Computed values

When a shorted parallel-plate capacitor made of (0001)-oriented WZ Ga0.67Sc0.33N and (111)-oriented, tantalum-terminated TaC electrodes (film thickness 8 cation layers, ordered zigzag chains of the minor cation, B1-TaC constrained to the film's in-plane lattice, abrupt junctions, one domain, polarization towards the junction considered) is calculated with r2SCAN+rVV10 (remark: not checked against measurements), the N_contacts/A for Sc(film)–Ta(electrode) is 10.6 per nm², the minimum d(Sc–Ta) across the interface (film Sc, electrode Ta) is 3.12 Å and the mean interfacial bond length between film Sc and electrode Ta is 3.14 Å.